Calculated properties

Calculations on a wurtzite-type Al0.67Sc0.33N(0001) capacitor with Ta-terminated TaC(111) electrodes at zero bias (8 cation planes thick, ordered alloy with zigzag chains of the rarer cation, rock-salt TaC strained to fit the film, abrupt single-domain model) with r2SCAN+rVV10 (remark: this method missed its lab check; carriers spilled into the film in r2SCAN+rVV10, so barriers and fields reflect a pinned band edge, not the interface; includes any change in the interface's bonding) yield a change in electron Schottky barrier height on polarization reversal (P away from minus toward the electrode) of 1.23 eV, an n-type SBH difference between polarization states (away from minus toward the electrode, scaled to large film thickness) of 1.41 eV and a λ_eff of 0.059 Å.
Calculations on the gas-phase dissociative ionization e⁻ + C3F6 → CF3CCF2 + F⁺ + 2 e⁻ (parent molecule: hexafluoropropene) with CCSD(T)//ωB97X-D3(BJ) yield a thermodynamic energy threshold E_thr at 0 K of 22.43 eV.
With DLPNO-CCSD(T)/CBS//B3LYP-D4 plus ωB97M-V/SMD solvation, we obtain for the process H3PO4 + Si2H6 → P(O)(OH)2(OSiH3) + SiH4 in the aqueous phase (undissociated molecules at 1 mol/L in pure water, no explicit solvent) (remark: checked against only a few measurements) a ΔrG(25 °C) of -78.6 kJ mol⁻¹.
With DFT-r2SCAN, we obtain for K_i in alpha-quartz silica (charge +1) a mean QTAIM charge q(O) of 2 atoms 2.4 Å from the centre of the defect of -1.62 e, a mean QTAIM charge q(O) of 2 atoms 2.6 Å from the centre of the defect of -1.62 e, a mean QTAIM charge q(O) of 2 atoms 2.7 Å from the centre of the defect of -1.62 e, a mean QTAIM charge q(Si) of 2 atoms 3.0 Å from the centre of the defect of 3.23 e, a mean QTAIM charge q(O) of 2 atoms 3.1 Å from the centre of the defect of -1.62 e and a mean QTAIM charge q(Si) of 2 atoms 3.1 Å from the centre of the defect of 3.23 e.
With PBEsol + dilute-defect thermodynamics with r2SCAN vibrations, we obtain for Si_i in nickel disilicide [Fm-3m] (in an open site, not as a dumbbell, lowest such form found) (remark: not checked against measurements; which defect holds an off-stoichiometry is unsure) a lg cd at thermal equilibrium, 400 °C, stoichiometric material, cd per lattice site of -21.4, a log10 of the equilibrium defect concentration per lattice site at 400 °C with 0.2 at.% excess Ni of -22.5 and a log10 of the equilibrium defect concentration per lattice site at 400 °C with 0.2 at.% excess Si of -19.9.
Calculations on InGaZnO4 (space group R3m) with 6.25% Sb substitution on the Zn sublattice (7.7×10²⁰ cm⁻³) (crystal with Ga and Zn in separate layers, periodic array of neutral dopants, at the undoped r2SCAN lattice, site symmetry m, no spin-orbit coupling) with DFT-r2SCAN (remark: not checked against measurements) yield a M_rms·V_cell for dopant scattering of electrons (q = 0.60 Å⁻¹, states 1.09 eV from Ec) of 160 eV Å³.
Calculations on the reaction Ru(EtCp)(dmpd)* + O* → Ru(CH3C(CH)CHC(CH2)CH3)(EtCp)* + OH* on Ru(0001) precovered with 5.0 O per nm² (1.59 nm² cell, dmpd: 2,4-dimethylpentadienyl) with RPBE//rev-vdW-DF2 (remark: the clean surface's cell may differ in width) yield a transition-state energy relative to that on the clean surface, both referenced to the gas phase of 0.62 eV.
Calculations on a self-supporting film (orientation (100), thickness 1.21 nm) of cobalt [Fm-3m] (7 atomic layers, 300 K, current along [001]) with RPBE on rescaled PBEsol geometries (remark: not checked against measurements) yield a ballistic conductance per unit width of 21.4 G₀/nm, a ballistic conductance normalised to cross-sectional area of 1.34 ×10¹⁵ S/m², a specific ballistic conductance (G/A) divided by its bulk value of 0.813, a conductivity normalised by its bulk value at the same constant τ of 0.868 and a percentage of ballistic conductance carried by majority-spin electrons of 38 %.
With r2SCAN ΔSCF on r2SCAN+rVV10 geometries, we obtain for an N atom (bonded to 2 C and Hf; accepting an H bond from O) of intact adsorbed Hf(NMe2)4 on a-HfO2 functionalized with OH at 6.7 groups/nm² (coverage 0.84 per nm²) (remark: its lab check passed, but had no case like this; one small patch, and a learned potential made the glass; at best metastable, as a reacted form is lower; a bond of the surface opens) a N 1s binding energy (referenced to the vacuum level of the adsorbate-free surface, calibrated to one measured line) of 402.68 eV.
With DD-r2SCAN, we obtain for Y_Si in β-silicon nitride [P63/m] (net spin 1 μB at charge -2 and 0 μB at charge -3, in a metastable form at charge -2) (remark: one charge is never the lowest (negative U); such values missed their lab check) an optical ionization energy (vertical) for electron detrapping from charge -3 of 3.31 eV and a vertical luminescence energy for valence-band hole capture, initial defect charge -3 of 3.64 eV.
With DFT-r2SCAN, we obtain for a single Si adatom on the Pt-terminated I4/mmm Pt2Si(101) surface (ideal cut, lowest-energy termination) (remark: not checked against measurements; this ideal face wouldn't be stable in equilibrium) an effective energy of formation at 300 °C with respect to the bulk stoichiometric crystal of 1.04 eV.
Calculations on a recoiling Si atom in Si [Fd-3m] (bonded to 4 Si, 144-atom cell at 0 K, kicked along [-1 -0.48 0.9], 16° from pointing at a bonded neighbour, on a line that passes 0.7 Å from the Si atom 2.3 Å ahead, one trajectory after a recoil of 14.3 eV) with r2SCAN molecular dynamics yield a PKA kinetic energy at t = 37.01 fs of 1.08 eV, a PKA kinetic energy at t = 54.6 fs of 0.32 eV and a PKA kinetic energy at t = 86.21 fs of 0.01 eV.